Compound	Symmetry	System	Functional	Result
C	Fd-3m, cubic	ε_biax = +1% in the (110) plane	GFN1-xTB (tight binding)	strain energy Es 4.698 meV per atom; average in-plane stress (tensile positive) 13.30 GPa
ordered AlAs0.5Sb0.5	P3m1, trigonal	ε_biax = -1% in the (0001) plane	PET-OMat-S (machine-learned potential)	strain energy Es 2.209 meV per atom; average in-plane stress (tensile positive) -1.311 GPa
Hg2Zn2SeTe3	Pm	+2% biaxial strain in the (001) plane	Stillinger-Weber (force field)	strain energy Es 6.037 meV per atom; average in-plane stress (tensile positive) 1.642 GPa
vacancy-ordered double perovskite Cs2SnCl6	-	ε_biax = -2% in the (001) plane	PBEsol	strain energy Es 1.621 meV per atom; average in-plane stress (tensile positive) -0.425 GPa
ordered WSe1.5Te0.5	P3m1, trigonal	under uniaxial strain of -1.2% in the [1-100] direction	rev-vdW-DF2	strain energy Es 1.725 meV per atom; uniaxial stress (tension positive) -2.090 GPa
Ni6MgAlC2	P4/mmm, tetragonal	+3% (001) biaxial strain, out-of-plane dimension fixed	PET-OMAD-S (machine-learned potential)	strain energy Es 25.26 meV per atom; average in-plane stress (tensile positive) 11.84 GPa
ordered WGe0.5Si1.5	I41md, tetragonal	under uniaxial strain of -1% in the [001] direction	LDA	strain energy Es 2.101 meV per atom; uniaxial stress (tension positive) -5.082 GPa
AuSi2N3	Cmc21, orthorhombic	ε_biax = +1.2% in the (100) plane	PET-OMat-S+D3(BJ) (machine-learned potential)	strain energy Es 3.615 meV per atom; average in-plane stress (tensile positive) 4.191 GPa